Calculated properties

monoclinic Ni$_2$Co$_3$O$_8$ (C2/m, #12)
functional: r2SCAN+rVV10
net magnetic moment μ: 0.39 μB per atom